olivine MgMnGeO4: theory against experiment

### Transverse speed of sound
| source | value | notes |
|---|---|---|
| r²SCAN+U | 3.57 km/s | calculated |
| expt. | 3.62 km/s | olivine structure, polycrystal, bulk density 4.35 g/cm3 |

### Longitudinal speed of sound
| source | value | notes |
|---|---|---|
| r²SCAN+U | 6.68 km/s | calculated |
| expt. | 6.65 km/s | olivine structure, polycrystal, bulk density 4.35 g/cm3 |